Simulation summary

crystal  symmetry  system  theory  calculated band gap [eV]
orthorhombic intermetallic TaPt2  Cmcm  -  HSE06  0.00
Ga2InNSbAs  Cm  -  HSE06  0.00
tetragonal strontium beryllium nitride Sr2BeN2  I4/mmm  fixed Ca2BeN2 cell  revTPSS  0.95
MgY2Sc  P4/mmm  -  LDA  0.00